Simulation summary

MoTi in Pm$\bar{3}$m, No. 221
functional: PBE
density: 7.53 g/cm³
cohesive energy: 5.83 eV/atom
states at Fermi level: 1.90 per eV per atom

KVB$_{2}$O$_{6}$ in R$\bar{3}$, No. 148
functional: r²SCAN+rVV10
formation energy: -2.49 eV/atom

Pb$_{2}$Rb$_{2}$S$_{3}$ in I2$_{1}$3, No. 199
functional: PBE
density: 4.14 g/cm³
energy above competing phases: -39 meV/atom
cohesive energy: 3.16 eV/atom

RaBaSiSeS3 in Pnma
functional: r²SCAN+rVV10
calculated band gap: 3.28 eV